Simulation summary

compound & symmetry & system & method & result \\
\hline
B2CS & I-42d & N on S's site & DFT-HSE06 & transition level above valence band (0/-1) 0.07 eV; transition level below conduction band (0/-1) 2.15 eV \\
Bi2TeO6 & P21/c & interstitial O & r2SCAN with HSE06 band edges & transition level above valence band (+2/+1) 0.79 eV; transition level below conduction band (+2/+1) 4.13 eV; transition level above valence band (+1/0) 1.60 eV; transition level below conduction band (+1/0) 3.32 eV; transition level above valence band (0/-2) 2.48 eV; transition level below conduction band (0/-2) 2.43 eV \\
MgCa2As2 & Cmc21 & lithium on the magnesium site & DFT-HSE06 & transition level above valence band (0/-1) 0.04 eV; transition level below conduction band (0/-1) 1.86 eV \\
TiGeO4 & Cmmm & titanium antisite on the germanium site & DD-RSH-CAM & transition level above valence band (+1/0) 0.85 eV; transition level below conduction band (+1/0) 3.04 eV \\